Calculated properties

Formula	Case	Theory	Remark	C_Q(¹⁷O) [MHz]
a-InGaZnO4	O atom (bonded to 2 Ga and 2 Zn at 1.86 to 2.15 Å), defect-free, quenched sample 1	LAK on r2SCAN geometries	such values missed their lab check; a learned potential made the glass	-3.06